compound & space group & system & method & remark & static relative permittivity & expt. \\
\hline
rock-salt MgSe & Fm-3m & - & r2SCAN+D4 & - & 16.3 & - \\
β-C2CuRb & - & - & SG4 & - & 7.3 & - \\
B4InPSb4 & I-4, #82 & - & DFT-PBEsol & doubtful & 16.1 & - \\
Cd2Zn2Se3Te & Pm & - & DFT-PBEsol & doubtful & 10.9 & - \\
MgNaAgSnS4 & I-4 & - & DFT-PBEsol & - & 8.0 & - \\
Ca3O8Ta2 & R-3m, #166 & - & DFT-PBEsol & - & 35.6 & - \\
orthorhombic BeSiN2 & Pna21 & -1.6% biaxial strain in the (001) plane & DFT-r2SCAN & - & 8.2 & - \\
AsAuNaRb & Ama2, #40 & - & DFT-r2SCAN & - & 19.4 & - \\
magnesium gallium sulfide (MgGa2S4) & P-42m, #111 & - & DFT-PBEsol & - & 8.6 & - \\
BiNaO6Sc2 & R3, #146 & - & DFT-r2SCAN & - & 14.1 & - \\
Sr4Sb2O & I4mm & +2% uniaxial strain along [001] & DFT-r2SCAN & - & 18.5 & - \\
Mg2SiO4 & Cmc21 & at 10 GPa & DFT-r2SCAN & - & 12.5 & Mg2SiO4 (forsterite, Pnma) at ambient pressure: static permittivity = 6.3 (commercial microwave dielectric ceramic) \\
BaO8P2Si & C2/m, #12 & at 1.5 GPa & DFT-r2SCAN & - & 7.7 & - \\
CdK2S4Sn & I-42m, #121 & at 4.5 GPa & DFT-r2SCAN & - & 8.0 & - \\
α-V2O5 & Pmmn & +1.5% biaxial strain in the (100) plane & DFT-r2SCAN & - & 16.1 & unstrained V2O5 (Pmmn): static permittivity = 13.84 \\
monoclinic indium orthotantalate & - & +1% uniaxial strain along [010], other dimensions held & DFT-PBEsol & - & 18.4 & - \\
Br5Li3Tl2 & C2/m, #12 & -0.5% biaxial strain in the (001) plane & DFT-r2SCAN & - & 14.6 & - \\
Mg5S3Te2 & Imm2, #44 & - & DFT-r2SCAN & - & 7.1 & - \\
Bi2OSe2 & Cmc21 & - & DFT-PBEsol & doubtful & 63.2 & - \\
CaCd2Cs2S4 & C2/m, #12 & on the lattice of Cs2CaCd2Se4 & DFT-r2SCAN & - & 14.4 & - \\
Ge2O6Zr & P-31m, #162 & +4.5% shear strain between [11-20] and [0001] & DFT-PBEsol & - & 23.9 & - \\
AgAlMg2S4 & I-42m, #121 & - & DFT-r2SCAN & - & 6.9 & - \\
Al3As2P & P63mc, #186 & - & DFT-PBEsol & - & 11.3 & - \\
Ba2CaZn3O3S3 & R3 & - & DFT-PBEsol & - & 12.1 & - \\
monoclinic scandium(III) oxide & - & +1.5% uniaxial strain along [001], other dimensions held & DFT-PBEsol & - & 25.9 & unstrained Sc2O3 (phase not stated): static permittivity = 14 (single crystal, 298 K, 50 Hz to 50 kHz) \\
KNbS3 & R-3, #148 & - & DFT-r2SCAN & - & 12.7 & - \\
AcCsO2 & P63/mmc, #194 & - & DFT (LDA) & - & 17.7 & - \\
CdBe6S7 & R3m & - & DFT-r2SCAN & - & 7.7 & - \\
Al6GaSb7 & R3m, #160 & - & DFT-PBEsol & doubtful & 14.1 & - \\
AlAsCdSe & R3m, #160 & - & DFT-PBEsol & doubtful & 11.7 & - \\
NaAl2S3I & Cm & on the lattice of AgAl2S3I & DFT-r2SCAN & - & 6.1 & - \\
chalcopyrite copper aluminum sulfide & I-42d, #122 & +3% uniaxial strain along [001], other dimensions held & DFT-r2SCAN & - & 8.1 & unstrained CuAlS2 (I-42d): static permittivity = 7 \\